r2SCAN+rVV10 predicts that a neutral Fe vacancy in TlFeS2 in C2/m (32-atom cell) (remark: doubtful: the cells may be in different spin or electronic states, so their differences needn't come from the stated change) has a DOS within ~0.4 eV of EF of 0.359 states/eV per atom.
r²SCAN predicts that the point defect Sb_Te in CuNa5O2Te in P4/mmm, no. 123 (1-in-4 replacement) has a M_tot per cell of 1 Bohr magnetons and a maximum local spin moment of 0.436 Bohr magnetons.